{"compound": "BiZrSc", "space_group": "I4/mmm, no. 139", "system": "Nb incorporated on the Zr sublattice (Nb_{Zr}), substitution level 1/10", "method": "r²SCAN+rVV10", "density of states within about 0.4 eV of the Fermi energy [states/eV per atom]": 0.888}